Crystal  Symmetry  Case  Functional  Remark  Defect formation energy [eV]
HfMoN2  P3m1  neutral V_N, relative to the pure elements, supercell of 36 atoms  PET-OMat-S (machine-learned potential)  -  0.83
4H-Ge  -  neutral V_Ge (site 2 of 2), relative to the pure elements, supercell of 72 atoms  PBEsol  doubtful  1.89
TiTaNbC3  P3m1  neutral Nb_Ti, relative to the pure elements, supercell of 24 atoms  optB86b-vdW  doubtful: it includes the strain energy of another functional's geometry  0.67
gray As  R-3m  neutral H_i, relative to the pure elements, supercell of 32 atoms  PBE+D3(BJ)  -  1.13
NbMo3S8  P-6m2  neutral Mo vacancy (site 1 of 2), 36-atom cell, from the pure elements  PBE+D3(BJ)  -  6.92
3C-SiC  F-43m  neutral H_i, supercell size: 54 atoms, chemical potential limit: C-rich  PET-OMAD-S (machine-learned potential)  -  1.57
MgGeSSe  R3m  neutral V_Se, relative to the pure elements, supercell of 28 atoms  PBE  -  2.14
ordered In0.4Ga0.6As  Cm  neutral In_Ga (site 3 of 3), relative to the pure elements, supercell of 40 atoms  PBEsol  -  0.23
ordered Zr0.5Ti0.5O2  I-4m2  neutral Ti_Zr, relative to the pure elements, supercell of 30 atoms  LAK  doubtful: it includes the strain energy of another functional's geometry  1.12
kyanite (Al2SiO5)  P-1  neutral O vacancy (site 5 of 10), 32-atom cell, from the pure elements  PBEsol  -  6.90
ScNbS2Se2  P3m1  neutral Sc vacancy, 24-atom cell, from the pure elements  PET-OMAD-S (machine-learned potential)  doubtful: it includes the strain energy of another functional's geometry  5.40
Ga5AlAs6  P1  neutral As_Ga (site 3 of 5), relative to the pure elements, supercell of 24 atoms  r²SCAN  doubtful: it includes the strain energy of another functional's geometry  2.38
CuPt-ordered In0.5Ga0.5As  -  neutral As_In, relative to the pure elements, supercell of 28 atoms  SevenNet-l3i5 (machine-learned potential)  -  0.86
Cs2NiO2  I4/mmm  neutral V_Cs, relative to the pure elements, supercell of 25 atoms  PBEsol  -  3.06
greenockite (CdS)  -  neutral Cd_i, supercell size: 36 atoms, chemical potential limit: Cd-rich  MACE-MPA-0 (machine-learned potential)  -  1.83
TiIrO4  Cmmm  neutral V_O (next to 1 Ir and 2 Ti), relative to the pure elements, supercell of 24 atoms  r2SCAN+rVV10  doubtful: it includes the strain energy of another functional's geometry  4.02
Bi2InSbTe6  -  neutral Te vacancy (site 6 of 6) in a sheet, 20-atom cell, from the pure elements  MACE-MPA-0 (machine-learned potential)  -  0.84
ordered W0.75Mo0.25S2  P-6m2  neutral Cu_i, relative to the pure elements, supercell of 48 atoms  PBE+D3(BJ)  -  1.80
HfSnO4  P21/m  neutral V_O (next to 3 Sn), relative to the pure elements, supercell of 24 atoms  MACE-MPA-0 (machine-learned potential)  -  3.42
In2PAs  R3m  neutral In-on-P antisite, under +3% of biaxial strain in the (0001) plane ({111} on the underlying cubic axes), 28-atom cell, from the pure elements  PBEsol  doubtful: it includes the strain energy of another functional's geometry  1.57
GeSi14C  P3m1  neutral Si vacancy (site 3 of 14), 48-atom cell, from the pure elements  SevenNet-l3i5 (machine-learned potential)  doubtful  2.04
t-ZrO2  -  neutral Li_i, supercell size: 24 atoms, chemical potential limit: O-rich  MACE-MPA-0+D3(BJ) (machine-learned potential)  -  0.77
Ge3C  P-4m2  neutral C_Ge (next to 4 Ge), supercell size: 32 atoms, chemical potential limit: Ge-rich  PBE  -  -1.46
TaSTe  I-4m2  neutral V_Ta, relative to the pure elements, supercell of 24 atoms  PBEsol  -  2.45
PdNiGe  P4/nmm  neutral Ni_Pd, relative to the pure elements, supercell of 24 atoms  PBEsol  -  0.76
Pb3CdTe4  R-3m  neutral Te_i, relative to the pure elements, supercell of 32 atoms  PET-OMat-S (machine-learned potential)  -  1.67
MgZn3S3Te  P3m1  neutral Te vacancy, 32-atom cell, from the pure elements  r²SCAN  doubtful: it includes the strain energy of another functional's geometry  2.40
GeSi2N4  Pm  neutral V_N (site 2 of 8), relative to the pure elements, supercell of 28 atoms  PET-OMat-S (machine-learned potential)  -  3.11
Ti2HfCN2  P3m1  neutral V_Hf, relative to the pure elements, supercell of 24 atoms  PBEsol  -  5.49
In4PAs2Sb  P3m1  neutral As-on-Sb antisite, 32-atom cell, from the pure elements  rev-vdW-DF2  doubtful: it includes the strain energy of another functional's geometry  -0.53
HfZrO3S  Pmm2  neutral Zr interstitial, 24-atom cell, from the pure elements  PBEsol  -  0.24
NaGa4  I4/mmm  neutral B_i, supercell size: 25 atoms, chemical potential limit: Ga-rich  r2SCAN+D3(BJ)  doubtful: it includes the strain energy of another functional's geometry  2.76